Simulation summary

Task: estimate the DFT (r2SCAN) result for monoclinic Mg2Pt3Zn2 (space group C2/m).
Answer: colour CIELAB (L*) 84, colour CIELAB (a*) 2, colour CIELAB (b*) 5 and colour CIELAB (C*) 5

Task: estimate the DFT (r2SCAN) result for hexagonal Zr2AsP (space group P6_3/mmc).
Answer: colour CIELAB (L*) 75, colour CIELAB (a*) -1, colour CIELAB (b*) 5 and colour CIELAB (C*) 5

Task: estimate the DFT (r2SCAN) result for triclinic ZnGa3Al2 (space group P-1).
Answer: colour CIELAB (L*) 94, colour CIELAB (a*) -1, colour CIELAB (b*) -2 and colour CIELAB (C*) 2

Task: estimate the DFT (r2SCAN) result for trigonal Ti4Nb3Pt2 (space group P-3m1).
Answer: colour CIELAB (L*) 86, colour CIELAB (a*) -1, colour CIELAB (b*) 3 and colour CIELAB (C*) 3

Q: What does DFT (r2SCAN) give for tetragonal MnNi5Te (space group P4/mmm)?
A: The colour CIELAB (L*) is 84, the colour CIELAB (a*) is -1, the colour CIELAB (b*) is 7 and the colour CIELAB (C*) is 7.

Q: What does DFT (r2SCAN) give for tetragonal Ca2Ni4Ge3Si (space group P-4m2)?
A: The colour CIELAB (L*) is 80, the colour CIELAB (a*) is 1, the colour CIELAB (b*) is 13 and the colour CIELAB (C*) is 13.

Q: What does DFT (r2SCAN) give for orthorhombic Pd2Pt7CuSb2 (space group Cmmm)?
A: The colour CIELAB (L*) is 84, the colour CIELAB (a*) is 0.00, the colour CIELAB (b*) is 1 and the colour CIELAB (C*) is 1.

Q: What does DFT (r2SCAN) give for tetragonal YPt2Si2 (space group I4/mmm)?
A: The colour CIELAB (L*) is 76, the colour CIELAB (a*) is -2, the colour CIELAB (b*) is 7 and the colour CIELAB (C*) is 7.

Task: estimate the DFT (r2SCAN) result for orthorhombic Mg8PdAu2 (space group Immm).
Answer: colour CIELAB (L*) 83, colour CIELAB (a*) -2, colour CIELAB (b*) -5 and colour CIELAB (C*) 5

Task: estimate the DFT (r2SCAN) result for trigonal Sc4Rh2Pd3 (space group P-3m1).
Answer: colour CIELAB (L*) 74, colour CIELAB (a*) 2, colour CIELAB (b*) 11 and colour CIELAB (C*) 11

Q: What does DFT (r2SCAN) give for KLi6RhO6 (space group R-3m)?
A: The colour CIELAB (L*) is 47, the colour CIELAB (a*) is 8, the colour CIELAB (b*) is 22 and the colour CIELAB (C*) is 24.

Q: What does DFT (r2SCAN) give for rhombohedral CaAu4Zn2Al (space group R-3m)?
A: The colour CIELAB (L*) is 85, the colour CIELAB (a*) is 4, the colour CIELAB (b*) is -2 and the colour CIELAB (C*) is 5.